Computed values

## amorphous Hf60Zr28Si12 oxide
r²SCAN+rVV10 results
remark: a learned potential made the glass; this method failed its lab check; its conductivities tend to be low
κAF at 100 K: 0.401 W/mK
κAF at 150 K: 0.564 W/mK
κAF at 200 K: 0.688 W/mK
κAF at 250 K: 0.777 W/mK
κAF at 400 K: 0.921 W/mK
κAF at 500 K: 0.966 W/mK

## amorphous Sn0.1Ge0.5Te0.23S0.17
r²SCAN+rVV10 results
remark: a learned potential made the glass; its conductivities tend to be high
Cahill–Pohl κ_min at room temperature: 0.41 W/mK
Cahill-Pohl minimum thermal conductivity at high temperature: 0.42 W/mK
compressional wave velocity: 3.18 km/s
transverse sound velocity: 1.80 km/s

## amorphous Si-H (11 at.% H, balance Si, 2.263 g/cc)
r²SCAN+rVV10 results
remark: a learned potential made the glass
Cahill–Pohl κ_min at room temperature: 1.1 W/mK
Cahill-Pohl minimum thermal conductivity at high temperature: 1.3 W/mK
compressional wave velocity: 7.55 km/s
transverse sound velocity: 4.30 km/s

## amorphous Ge31As9Se60
a learned potential results
ρ_mass: 4.189 g/cm3
atomic density: 32.918 atoms/nm³
average coordination number: 2.719